DFT results

Formula; Method; Remark; Adsorption free energy in the harmonic approximation at 200 °C and 10 Pa [eV]; Adsorption free energy in the harmonic approximation at 300 °C and 10 Pa [eV]; Adsorption free energy in the harmonic approximation at 400 °C and 10 Pa [eV]
Cl(ads) on Mo(321); r2SCAN+rVV10//rev-vdW-DF2; the same calculation in rev-vdW-DF2 missed its lab check on binding energies; -3.90; -3.69; -3.49
NH3 adsorbed on Si-terminated C54-TiSi2(111); optB88-vdW//rev-vdW-DF2; the same calculation in rev-vdW-DF2 missed its lab check on binding energies; 0.50; 0.73; 0.95
CH3Cl adsorbed on Si-terminated hexagonal MoSi2(10-11); optB88-vdW//rev-vdW-DF2; the same calculation in rev-vdW-DF2 missed its lab check on binding energies; 0.61; 0.81; 1.01
SiH₃F/W(110); rev-vdW-DF2; this method missed its lab check on binding energies; -1.52; -1.27; -1.02
BH₂F/Ir(211); RPBE//rev-vdW-DF2; "the same calculation in rev-vdW-DF2 missed its lab check on binding energies; a bond is so stretched that an adsorbate may be little more than its pieces; some starts fell apart, so it may be short-lived"; 0.42; 0.66; 0.91
CH₃NCO/Ru(10-11); rev-vdW-DF2; this method missed its lab check on binding energies; -0.84; -0.56; -0.29
POF3 adsorbed on Rh(211); rev-vdW-DF2; "this method missed its lab check on binding energies; some starts fell apart, so it may be short-lived"; 0.39; 0.64; 0.89
CH₃NH₂* on Al-terminated Al₃Ti(110); rev-vdW-DF2; this method missed its lab check on binding energies; 0.20; 0.44; 0.68
CH₃CH(CH₃)NCHCHNC(CH₂)CH₃ on the mixed nickel/silicon-terminated NiSi (111) surface; RPBE//rev-vdW-DF2; the same calculation in rev-vdW-DF2 missed its lab check on binding energies; -0.42; -0.07; 0.27